atomic Cl adsorbed on Si-terminated hexagonal MoSi2(10-11)
functional: rev-vdW-DF2
remark: this method missed its lab check
chemisorption or physisorption energy (negative if bound): -3.60 eV
ΔE_f [HCl(g)/H2(g) reference]: -1.32 eV

cubic Y2O3 in Ia-3, K substitutional on Y (K_{Y}), substitutional site 8a, coordination number 6 with O ligands, mean bond length at the site 2.28 Å
functional: DD-RSH-CAM
zero-phonon line for electron capture in charge state -1: 4.62 eV
structural relaxation energy after a defect of charge -1 captures an electron: 1.42 eV
average phonon energy for electron capture in charge state -1: 48 meV
Huang–Rhys factor S (lower bound, electron capture, q = -1): 29.6
classical barrier for nonradiative electron capture in the -1 charge state: 1.81 eV
emission maximum assuming radiative electron capture by a center of charge -1: 3.20 eV

GaAs (gallium arsenide) in F-43m, (111)[11-2] shear at a constant hydrostatic pressure of 4 GPa, other stress components relaxed, stress and strain relative to the hydrostatic state
functional: r2SCAN
remark: not checked against measurements
theoretical shear strength at the first true-stress peak: 5.92 GPa
critical engineering shear strain at the stress peak: 31.5 %

the gas-phase dissociative ionization e⁻ + InCl2(StBu) → InCl(StBu)⁺ + Cl + 2 e⁻
functional: B2GP-PLYP-D3(BJ)//ωB97X-D3(BJ)
remark: not checked against measurements
thermochemical threshold E_th(0 K): 10.78 eV

S vacancy near the interface of amorphous HfO2 on monolayer MoS2, 1.5 Å into the monolayer MoS2 from interface 1, total charge 0, reaction: the S vacancy + H2 → 2 H on its cations
functional: RPBE
remark: one path at one site in one model; not checked against measurements
energy barrier from the initial state to the transition state: 0.39 eV
activation energy of the reverse reaction: 0.79 eV
reaction energy, ΔE: -0.40 eV

clean Ge(001) 2×1, reaction Al (second layer) + Ge (top layer) → Al (top layer) + Ge (second layer) (direct exchange between the top two layers; the two bonded atoms swap places directly, with no adatom or vacancy to help), surface cell area 2.56 nm²
functional: transition-state theory on RPBE//r2SCAN+rVV10
remark: not checked against measurements; its electronic state is in doubt
log10 k (k in s⁻¹) at 300 °C: 6.8
log10 k (k in s⁻¹) at 400 °C: 7.8
log10 k (k in s⁻¹) at 500 °C: 8.6

P on Si's site with added H near the interface of HfO2/SiO2 on Si0.75Ge0.25(001) strained to Si, 3.1 Å into the Si0.75Ge0.25 from interface 1, its upper (001) face against SiO2
functional: r2SCAN
remark: one site in one model; the passivant doesn't stay bonded at the defect; not checked against measurements
binding energy (positive if bound) relative to interstitial H 6.6 Å into the Si0.75Ge0.25 (Fermi level at the VBM of Si0.75Ge0.25): 0.44 eV
binding energy (positive if bound) relative to interstitial H 6.6 Å into the Si0.75Ge0.25 (Fermi level at mid-gap of Si0.75Ge0.25): 1.01 eV
binding energy (positive if bound) relative to interstitial H 6.6 Å into the Si0.75Ge0.25 (Fermi level at the CBM of Si0.75Ge0.25): 1.03 eV

ZrO2:Ge (Pca2₁, Ge on 6.25% of cation sites), ε_biax = -1%, (111) film, one Zr30Ge2O64 SQS, monodomain, axes: 1 long, 3 along P (P = 0 in fluorite)
functional: r2SCAN+rVV10
remark: not checked against measurements
piezoelectric coefficient e33: -2.25 C/m2
piezoelectric coefficient e31: -2.23 C/m2
piezoelectric coefficient e32: -2.44 C/m2
piezoelectric coefficient e15: -0.36 C/m2
piezoelectric coefficient e24: 0.99 C/m2

gas-phase reaction BiH2(hmds) → BiH + SiMe3(NHSiMe3), hmds: bis(trimethylsilyl)amido
functional: transition-state theory on r2SCAN-D4//PBE0-D3(BJ)
remark: not checked against measurements; the products need a change of spin
base-10 logarithm of the high-pressure limiting rate constant (in s⁻¹) at 200 °C: -1.2
base-10 logarithm of the high-pressure limiting rate constant (in s⁻¹) at 300 °C: 1.3
base-10 logarithm of the high-pressure limiting rate constant (in s⁻¹) at 400 °C: 3.1

bare TiN(100) surface, reaction ZrCl4 → ZrCl3* + Cl* at a full inhibitor layer of butanethiol (bound by BuSH → C4H9S* + ½ H2; 5.6 per nm²), less one molecule per cell,, surface cell area 1.78 nm², p = 10 Pa
functional: transition-state theory on r2SCAN+rVV10
remark: not checked against measurements; an unconfirmed saddle; its electronic state is in doubt; the inhibitors move aside, over an unknown barrier; the reference layer relaxed to a lower form; with estimated vibrations
log₁₀ of the Arrhenius prefactor for the surface reaction starting from the adsorbed state, in s⁻¹, at 250 °C: 11.2
common logarithm of the forward reaction rate coefficient (per second, from the adsorbed state) at 250 °C: 0.7

wurtzite GaN in P63mc, B on Ga's site next to interstitial N, charge +1, spin 1, about Cs symmetry, nucleus: Ga with 4 N at 1.90 to 1.96 Å, 2.74 Å from the atom with the most spin, mean of 2 alike
functional: r2SCAN on HSE06 geometries
C_Q(⁶⁹Ga): 42.6 MHz
Voronoi atomic spin population ρ: 0.033 electrons

atomic Si adsorbed on Co/Si-terminated CoSi(100) precovered with 16.2 Si per nm², 1.17 nm² cell
functional: optB88-vdW//rev-vdW-DF2
remark: the same calculation in rev-vdW-DF2 missed its lab check on clean surfaces; the surface itself rearranges; the layer rearranges into a lower form than its reference; the layer is metastable
ΔE_f [SiH4(g)/H2(g) reference]: -0.61 eV
ΔΔE_ads vs. clean surface (positive = weaker binding): -0.46 eV

monoclinic (P21/c) ZrO2 with Sr on 3.12% of the cation sites and compensating vacancies on 1.56% of the O sites, stress-free, one quasi-random Zr31SrO63 cell
functional: PBEsol
remark: not checked against measurements
pseudocubic short-axis length: 5.139 Å
intermediate pseudo-cubic cell parameter: 5.223 Å
longest cell edge in the pseudocubic setting: 5.308 Å

bare WC(0001), ending in W, reaction Ru(EtCp)2 → C14H17Ru* + H* (by C-H scission; Ru(EtCp)2 = bis(ethylcyclopentadienyl)ruthenium) at a full inhibitor layer of aniline (bound by aniline → C6H6N* + ½ H2; 3.4 per nm²), surface cell area 0.88 nm², p = 10 Pa
functional: transition-state theory on optB88-vdW//r2SCAN+rVV10
remark: not checked against measurements; an unconfirmed saddle; assumes that the H is carried off; crowded by its periodic images; other bonds change too; with estimated vibrations
log₁₀ of the net reaction rate per surface site (s⁻¹) at 150 °C, side reactions ignored: -4.4
log₁₀ of the net reaction rate per surface site (s⁻¹) at 250 °C, side reactions ignored: -3.6
log₁₀ of the net reaction rate per surface site (s⁻¹) at 350 °C, side reactions ignored: -3.1

non-crystalline In-Zn oxide of metal composition In:Zn = 5:1, Zn atom (bonded to 4 O at 1.86 to 2.05 Å), pristine, quenched model 2
functional: LAK on r2SCAN geometries
remark: such values missed their lab check; a learned potential made the glass
zinc-67 quadrupolar coupling C_Q: 29.0 MHz

isolated neutral Se–Cd atom pair, lowest-energy spin-unrestricted solution found
functional: scalar-relativistic r2SCAN
remark: spin-contaminated, so the true ground state's may differ
net number of unpaired spins at a separation of 0.4 Å: 0.00
net number of unpaired spins at a separation of 0.5 Å: 0.00
net number of unpaired spins at a separation of 0.7 Å: 0.00